Simulation summary

BiIr3Zr3Sb2 [P3m1] was studied in HSE, where its calculated least direct gap equals 1.79 eV.
Within G0W0@r2SCAN, before the exciton, H2SiO2 [Im-3] is found to have a calculated band gap by G0W0, before the exciton of 10.76 eV.
CrNiKF6 [Imma] was studied in r2SCAN+U, where its calculated least direct gap equals 3.29 eV.
Within HSE, CaZn(CO3)2 [R-3] is found to have a calculated band gap of 6.13 eV.